DFT results

Crystal, Space group, System, Theory, Remark, Result
CuPd2Ca2, "Immm, orthorhombic", "(100) surface, 8.5 Å film", HSE, -, density of states within about 0.2 eV of the Fermi level 0.251 states/eV per atom
TaCo, Cmcm, "(110) surface, 8.5 Å film", EAM (force field), -, surface energy 2.13 J/m2
SnInBr3, "R-3, rhombohedral", -, MACE-MPA-0 (machine-learned potential), -, shear modulus (Hill average) 2.43 GPa; Young's modulus (Hill average) 6.73 GPa; elastic constant C11 10.92 GPa; elastic constant C12 7.98 GPa; elastic constant C13 8.84 GPa; elastic constant C33 13.72 GPa
Ag2V3, "I4/mmm, tetragonal", "Fe dopant on a vanadium site (8-fold site), 1 in 15", DFT-LDA, doubtful: it includes the strain energy of another functional's geometry, substitution energy 0.10 eV
W2IrRh, I4/mmm, "(100) surface, 7.7 Å film", BLYP, doubtful: it includes the strain energy of another functional's geometry, surface energy 2.65 J/m2
InSbS, "C2/m, monoclinic", "sheet, 1 layer", HSEsol, -, electron affinity 3.37 eV
BaMgAu, P-62m, -, AM05, -, density of states within about 0.4 eV of the Fermi level 0.677 states/eV per atom
Ta2RuSi2, C2/m, -, r2SCAN-L, doubtful: it includes the strain energy of another functional's geometry, formation energy -0.47 eV/atom
Rb2MnCl5Br, I4mm, "neutral Cl-on-Br antisite, 36-atom cell, from the pure elements", GGA-PBEsol, -, formation energy -0.30 eV
HfCo2Si2, "I4/mmm, tetragonal", "Mn dopant on a Co site, 1 in 10", r²SCAN, -, substitution energy 0.90 eV
Al5Ir4Ti, "P4/mmm, tetragonal", "(110) surface, 8.3 Å film", HSE, -, density of states within about 0.2 eV of the Fermi level 0.361 states/eV per atom
LuPd4, I4/m, -, r²SCAN, -, lattice constant a 6.343 Å; lattice constant c 4.083 Å; density 12.14 g/cm³; mean distance to the nearest neighbour 2.775 Å; mean distance from Pd to its 12 nearest neighbours 2.851 Å
Pd3Au8, C2/m, "neutral Au vacancy (site 1 of 4), 33-atom cell", r2SCAN+D3(BJ)-ATM, -, density of states within about 0.4 eV of the Fermi level 0.303 states/eV per atom
Ag3TeSe3Br, "R3m, rhombohedral", "S dopant on a Se site, 1 in 12", SCAN+rVV10, -, calculated widest gap near the Fermi level 1.122 eV; calculated gap between filled and empty levels 1.122 eV
AlTaTi6C4, "P-6m2, hexagonal", "neutral O at an interstitial site, 48-atom cell", GGA-PBEsol, -, density of states within about 0.4 eV of the Fermi level 0.430 states/eV per atom
Pt2Ta, -, "(001) film, about 8 Å thick ({11-20} on the underlying hexagonal axes), with Nb for the outermost Ta", HSE03, -, calculated band gap 0.00 eV
W3TiN4, "Imm2, orthorhombic", "(100) surface, 4.3 Å film", r2SCAN+D3(BJ), -, work function 4.16 eV
Al4Cu2Ir, "Cmmm, orthorhombic", "neutral vacancy on the Cu sublattice, 28-atom cell", r²SCAN, -, density of states within about 0.4 eV of the Fermi level 0.237 states/eV per atom
Ir4Sc5Mg, "P4/mmm, tetragonal", -, GGA-PBEsol, -, bulk modulus 103 GPa
Ir2RhAl3, P4/mmm, -, GGA-PBEsol, -, density of states within about 0.4 eV of the Fermi level 0.300 states/eV per atom
BaZnOS, Pca21, "(100) surface, 15.6 Å film", GGA-PBEsol, -, surface energy 0.41 J/m2
Ti2MoAu, P4/mmm, "(110) surface, 6.8 Å film", HSE, -, density of states within about 0.2 eV of the Fermi level 0.507 states/eV per atom
AlZn2AgLa4, "R-3m, rhombohedral", "(10-10) surface, 6.1 Å film", r²SCAN, -, surface energy 0.92 J/m2
lithium aluminium oxide, "I4_1/amd, tetragonal", "(110) surface, 8.2 Å film", HSE, -, calculated band gap 5.32 eV